Simulation summary

one Ar atom on free-standing pristine monolayer 1H-WSe2 | transition-state theory on RPBE-D3(0) on r2SCAN+rVV10 geometries (remark: not checked against measurements; bonds of the sheet break open; new bonds form within the sheet; assumes that the spin changes freely; rough, by a factor of ten or more; no tunnelling) | log10 k (through-sheet barrier-crossing rate k in s⁻¹ per opening, from gas at 1 bar, 25 °C): -170.3 | log10 k (through-sheet barrier-crossing rate k in s⁻¹ per opening, from gas at 1 bar, 400 °C): -72.2
one selenium atom on free-standing monolayer hexagonal BN with a 21.8° tilt boundary made of pentagons and heptagons, with N–N bonds, relaxed defect with distinct sides, one designated upper | transition-state theory on r2SCAN+rVV10 (remark: not checked against measurements; bonds of the sheet break open; the atom probably desorbs more easily than it passes; rough, by a factor of ten or more; no tunnelling) | log10 of the rate of crossing the barrier through the sheet in s⁻¹, from where it lands from above, 25 °C: -56.3 | log10 of the prefactor for crossing the barrier through the sheet in s⁻¹ (from where it lands from above, 25 °C): 12.5 | log10 of the rate of crossing the barrier through the sheet in s⁻¹, from where it lands from above, 400 °C: -18.0 | log10 of the prefactor for crossing the barrier through the sheet in s⁻¹ (from where it lands from above, 400 °C): 12.5